According to r²SCAN on HSE06 geometries, interstitial Fe in monoclinic HfO2 in P21/c (charge 0, spin 1, about C1 symmetry, nucleus: O with 3 Hf at 2.06 to 2.18 Å, 2.52 Å from the atom with the most spin) (remark: in a test radical the isotropic part was over 25% off the all-electron value) has an isotropic ¹⁷O hyperfine coupling a of -12.1 MHz and an axial ¹⁷O hyperfine coupling b (A∥ = a + 2b) of -2.70 MHz. According to r²SCAN on HSE06 geometries, the C-Ga pair (C_O–Ga_Si) in alpha-quartz SiO₂ in P3₂21 (charge -1, spin 1, about C1 symmetry, nucleus: O with 2 Si at 1.61 to 1.62 Å, 3.1 Å from the atom with the most spin) (remark: in a test radical the isotropic part was over 25% off the all-electron value) has an isotropic ¹⁷O hyperfine coupling a of -3.29 MHz and an axial ¹⁷O hyperfine coupling b (A∥ = a + 2b) of -1.57 MHz.